crystal & space group & case & theory & remark & result \\
\hline
Ti3Pd5 & P4/mmm & Cd substituting for Pd (next to 2 Pd and 8 Ti), 1 in 20 & HSE06 hybrid DFT & - & density of states within about 0.4 eV of the Fermi level 0.465 states/eV per atom \\
LaRhZn$_{11}$ & P-1 & - & r2SCAN+D3(BJ) & - & density of states within about 0.4 eV of the Fermi level 0.340 states/eV per atom \\
Hf5TiN5 & C2/m & - & HSE06 hybrid DFT & - & density of states within about 0.4 eV of the Fermi level 0.318 states/eV per atom \\
Sn2S3Te & P3m1 & - & r2SCAN+D3(BJ) & - & density of states within about 0.4 eV of the Fermi level 0.215 states/eV per atom \\
MnNi$_3$ & I4/mmm & neutral nickel antisite on the manganese site, 32 atoms per supercell & r2SCAN meta-GGA & not the ground state & density of states within about 0.4 eV of the Fermi level 0.889 states/eV per atom; spin polarisation near the Fermi level -59.19 %; net spin moment of the cell 42.31 μB; largest spin moment on one atom 3.641 μB \\
CuGaHf$_4$ & P4/mcc & neutral copper monovacancy, 24 atoms per supercell & HSE12s & - & density of states within about 0.4 eV of the Fermi level 0.818 states/eV per atom \\
CaGeRhSi$_2$ & I4mm & - & rMS-RPBEl & - & density of states within about 0.4 eV of the Fermi level 0.364 states/eV per atom \\
Cu3Au-type Pt$_3$Ti & - & lithium on the titanium site, 1 out of 8 & LDA (VWN) & doubtful & density of states within about 0.4 eV of the Fermi level 0.449 states/eV per atom \\